r2SCAN+rVV10 run on tritin tetroxide (Sn3O4) (P21/c), Fe_Sn center (3-fold site), 1 out of 12 finished: lattice constant a = 8.026 Å, unit-cell parameter b = 4.841 Å, length of lattice vector c = 5.783 Å, average distance from the impurity site to the 3 nearest atoms = 1.888 Å, atomic volume change ΔΩ/Ω_0 = -0.945 %
rev-vdW-DF2 run on hafnium ditelluride (HfTe2) (P-3m1), Ta_Hf center, 25% Ta doping, -2.4% biaxial strain in the (0001) plane finished: lattice constant a = 3.841 Å, length of lattice vector c = 6.737 Å, average distance from the impurity site to the 6 nearest atoms = 2.826 Å, atomic volume change ΔΩ/Ω_0 = -0.655 %
r2SCAN run on In4AlPSb4 (Cm) finished: lattice constant a = 14.79 Å, unit-cell parameter b = 4.495 Å, length of lattice vector c = 11.00 Å
r2SCAN run on SnSi5C2Ge4 (P1) finished: lattice constant a = 3.640 Å, unit-cell parameter b = 6.025 Å, length of lattice vector c = 10.08 Å
r2SCAN run on intermetallic RhZn15 (P312) finished: lattice constant a = 5.467 Å, length of lattice vector c = 8.573 Å
r2SCAN run on intermetallic Sr4MgZn3 (Pmm2) finished: lattice constant a = 4.698 Å, unit-cell parameter b = 4.778 Å, length of lattice vector c = 11.91 Å
r2SCAN run on rhombohedral cadmium metastannate, Hf_Cd center, 1 out of 8 finished: lattice constant a = 5.530 Å, length of lattice vector c = 14.99 Å, average distance from the impurity site to the 6 nearest atoms = 2.134 Å, atomic volume change ΔΩ/Ω_0 = 0.927 %
r2SCAN run on Pb8SSe6Te (Cmmm) finished: lattice constant a = 8.760 Å, unit-cell parameter b = 24.80 Å, length of lattice vector c = 4.380 Å
PBEsol run on RhAu2Zn5 (Fmmm) finished: lattice constant a = 5.617 Å, unit-cell parameter b = 5.629 Å, length of lattice vector c = 14.57 Å, mass per unit volume = 11.88 g/cm³, average nearest-neighbor distance = 2.644 Å, average bond length from Rh to its 12 closest atoms = 2.693 Å
r2SCAN run on Ga3AlP2As2 (Pm), Si_Ga center (site 3 of 3), 16.7% Si-doped finished: lattice constant a = 5.489 Å, unit-cell parameter b = 3.977 Å, length of lattice vector c = 7.806 Å, average distance from the impurity site to the 4 nearest atoms = 2.309 Å, atomic volume change ΔΩ/Ω_0 = -0.963 %
r2SCAN+rVV10 run on Sn2InSbTe5 (P21), Cd_Sb center, 1 out of 4 finished: lattice constant a = 4.319 Å, unit-cell parameter b = 14.05 Å, length of lattice vector c = 9.966 Å, average distance from the impurity site to the 6 nearest atoms = 3.062 Å, atomic volume change ΔΩ/Ω_0 = -0.402 %
r2SCAN run on intermetallic Zr2TaRh (P4/mmm), Hf_Ta center, 1 out of 8 finished: lattice constant a = 3.298 Å, length of lattice vector c = 7.014 Å, average distance from the impurity site to the 14 nearest atoms = 3.162 Å, atomic volume change ΔΩ/Ω_0 = 0.676 %